First-principles data

According to DFT (r2SCAN), B_i in Ti5Si4 in P4_12_12 has a binding energy of one added B atom of -0.86 eV, a volume that one added B atom takes up of 6.4 Å³ and a change of the cell's net moment with one B atom added of 0.00 μB.
According to r2SCAN+U, interstitial B in BaNiO2 in Cmcm has a binding energy of one added B atom of 0.46 eV, a volume that one added B atom takes up of 16.3 Å³ and a change of the cell's net moment with one B atom added of 3 μB.